Simulation summary

According to r²SCAN+D4, the (11-21) surface of α-Zr in P63/mmc has a work function Φ of 3.34 eV. Experimentally, Zr (P63/mmc) has a work function of 3.93 eV (photoelectric). According to r²SCAN+rVV10, Ag₂Sn₂Te₃ in P2₁/c, No. 14 has a total magnetic moment per atom of 0.00 μ_B/atom. According to r²SCAN+rVV10, TaRe5Te8 in P1 has a calculated density of 9.99 g cm⁻³ and a cohesive energy (E_coh) of 4.98 eV per atom. According to perturbation theory (r²SCAN), Si₁₉C₄ in P-43n, No. 218 (temperature: 900, bands: hse06, carriers: holes, doping: 19) has a high-frequency dielectric constant used as input to AMSET of 10.0. At the HSE06 level, Na₂BaPdV₂O₈ in P-1, No. 2 shows a calculated direct gap Eg^dir of 3.39 eV and a calculated band gap with SOC of 3.21 eV. According to r²SCAN+rVV10, CdTe in P6₄22, No. 181 has a rigidity modulus of 18 GPa and a Young's modulus of 49 GPa. Experimentally, CdTe (F-43m) has a shear modulus of 14.2 GPa. Experimentally, CdTe (zincblende, F-43m) has a Young's modulus of 37 GPa. According to Boltzmann equation in PET-MAD, on a structure that the potential relaxed and DFT didn't, KVO₃ in Pbcm, No. 57 (temperature: 300) has a mode-averaged relative phonon linewidth ⟨Γ/ω⟩ (MLFF + BTE, 300 K) of 8.69 %. According to r²SCAN+rVV10, K₂CdZnP₂ in Pmm2, No. 25 has a ΔHf of -0.50 eV per atom. According to r2SCAN, SrSnSe2 in R-3m has a total magnetic moment per atom of 0.00 μ_B/atom. At the r2SCAN level, the (01-16) facet of Sr₃Mg₂CdZn₃Sb₆ in P3m1, No. 156 (remark: perhaps lowered by a distortion) shows a surface energy σ of 0.50 J/m^2. At the HSE06+D3 level, RbInBr2 in Pnma shows a volume of 35.8 Å^3/atom. According to r²SCAN, Reuss's bound at 300 K, SrGaO₃ in Pm-3m, No. 221 has a BR (300 K, r2SCAN) of 143.3 GPa.